Simulation summary

SevenNet-l3i5 (machine-learned potential) predicts that InAlPSb (space group R3m) (under biaxial strain of -2% in the (0001) plane) (remark: without LO-TO splitting) has a highest optical phonon frequency at Γ of 422 cm^-1. SevenNet-l3i5 (machine-learned potential) predicts that CSn9 (space group I-4) (remark: without LO-TO splitting) has a highest optical phonon frequency at Γ of 356 cm^-1. SevenNet-l3i5 (machine-learned potential) gives InAlO₃ (space group R3̄c) (remark: without LO-TO splitting) a highest optical phonon frequency at Γ of 697 cm^-1. DFT (PBEsol) gives NaGa4 (space group I4/mmm) (remark: without LO-TO splitting) a highest optical phonon frequency at Γ of 250 cm^-1. DFT (PBE) gives cubic perovskite RbMgF₃ (remark: without LO-TO splitting) a highest optical phonon frequency at Γ of 362 cm^-1. PET-OMAD-S (machine-learned potential) gives SnCdSeTe (space group P4/mmm) (fixed SnGeSeTe cell) (remark: without LO-TO splitting) a highest optical phonon frequency at Γ of 135 cm^-1. DFT (PBE) predicts that a 2D sheet of SnSSe (remark: without LO-TO splitting) has a highest optical phonon frequency at Γ of 321 cm^-1. MACE-MPA-0 (machine-learned potential) predicts that Mg₃SeTe₂ (space group Imm2) (remark: without LO-TO splitting) has a highest optical phonon frequency at Γ of 254 cm^-1.